Computed values

crystal & symmetry & case & experiment & functional & remark & result \\
\hline
4H-silicon carbide & - & substitutional antimony impurity at the silicon site (site 1 of 2), 1 in every 16 substituted & - & optB88-vdW & doubtful: it includes the strain energy of another functional's geometry & substitution energy 5.10 eV \\
w-boron nitride & #186 & - & BN (hexagonal, P63/mmc): band gap 6.4 eV (approximate) & HSE06@PBE & - & calculated band gap 6.57 eV \\
intermetallic VAg$_3$ & #221 & - & - & DFT-PBE & - & magnetic moment per atom 0.88 μB per atom \\
TaNbAs$_2$P$_2$ & #8 & - & - & DFT-PBEsol & - & average DOS within approximately ±0.4 eV of the Fermi level 0.133 states/eV per atom; NbAsP–TaAsP mixing energy (Cm endmembers as reference) -1.969 meV per atom \\
TiTaSi$_4$ (titanium tantalum silicide) & #22 & (110) face, t$_{film}$ = 4.1 Å & - & DFT (r2SCAN) & - & E$_{vac}$ − E$_F$ 4.03 eV \\
intermetallic CaAg & #63 & neutral calcium vacancy, cell size N$_{atoms}$ = 24 & - & DFT-PBE & - & average DOS within approximately ±0.4 eV of the Fermi level 0.531 states/eV per atom \\
α-cristobalite-like CO2 & P41212 & (001) surface, 12.7 Å film & - & DFT (r2SCAN) & - & electron affinity (EA) 3.13 eV \\
WTi$_3$O$_8$ (tungsten titanium oxide) & #65 & neutral oxygen vacancy (site 2 of 3), cell size N$_{atoms}$ = 24 & - & DFT-PBEsol & - & mean outward relaxation of the nearest neighbours around the defect 0.340 Å; maximum host-atom displacement 0.343 Å \\